{"formula": "ordered Ge₀.₅Si₂.₅N₄", "sg": "I4̄", "case": "neutral N vacancy defect (next to 1 Ge and 2 Si), pure-element reservoirs, 28-atom supercell", "xc": "PBEsol", "ΔEf [eV]": 4.29}
{"formula": "NbSn₂S₄Se₂", "sg": "P3m1", "case": "neutral Sn self-interstitial, pure-element reservoirs, 36-atom supercell", "xc": "PET-MAD-S 1.6 (machine-learned potential)", "remark": "doubtful: it includes the strain energy of another functional's geometry", "ΔEf [eV]": 1.87}